compound	system	method	remark	result
a-InGaO (In:Ga = 3:1)	O atom (bonded to 2 In and 1 Ga at 1.85 to 2.17 Å), pristine, quenched model 2	HSE06 on r2SCAN geometries	such values missed their lab check; a learned potential made the glass	quadrupole coupling C_Q of ¹⁷O 5.94 MHz
gaseous SnCl(NMe2)2	name: chlorobis(dimethylamido)tin	ωB97X-D3(BJ)	-	zero-point energy 4.485 eV